Simulation summary

| Compound | Space group | Theory | Density of states at the Fermi level [per eV per atom] |
|---|---|---|---|
| cubic Y$_2$PdAl | Fm$\bar{3}$m, #225 | r2SCAN meta-GGA | 0.72 |
| monoclinic Ti$_2$NiP | P2$_1$/m, #11 | r2SCAN meta-GGA | 0.61 |
| trigonal IrPd$_7$Pt$_4$ | P$\bar{3}$m1, #164 | r2SCAN meta-GGA | 1.54 |
| Y4B3C4 | P-1 | r2SCAN meta-GGA | 0.17 |